Simulation summary

Calculations on PtSnS2Se2 (space group P3m1) with GW (G₀W₀@PBE) yield a calculated band gap of 0.5 eV.
Calculations on rhombohedral Cd₂SSe (space group R3m, #160) (+2% biaxial strain in the (0001) plane) with HSE06@PBE yield a calculated band gap of 1.5 eV.
Calculations on spinel calcium chromite (no spin) with PBEsol yield a calculated band gap of 0.0 eV.
With r²SCAN, we obtain for α-quartz silica (space group P3₂21, #154) (at 5 GPa) a calculated band gap of 6.7 eV. Experiment gives SiO2 (quartz, P3121) at ambient pressure a band gap of 9.0 eV (approximate).